GeSnO₄ [F4̄3m, No. 216] / PBEsol / average volume per atom: 25 A^3/atom
Zr₂CaBaO₆ [Amm2, No. 38] / PBE (remark: doubtful) / directional harmonic mean hole mass ⟨1/mh*⟩⁻¹: 1.880 m0